## amorphous InGaZnO4 of low density (4.75 g/cm³), O atom (neighbours In at 2.14 Å (which has 5 O), In at 2.16 Å (5 O), In at 2.18 Å (5 O), Zn at 2.29 Å (4 O)), defect-free, quenched sample 3, rearranged to a lower form, 1 eV broadening, energy scale calibrated to ZnO's measured peak
r²SCAN with half a core hole results
remark: such values missed their lab check; a learned potential made the glass
O K-edge onset energy (σ = 0.25 Mb): 531.45 eV
absorption-weighted mean photon energy ⟨E⟩ at the O K edge from 528 to 548 eV: 538.06 eV
location of the 1st of 3 maxima in the O K-edge absorption cross-section: 534.9 eV
O K-edge photoabsorption peak location (no. 2 of 3): 539.1 eV
O K-edge XANES peak position (peak 3 of 3): 541.3 eV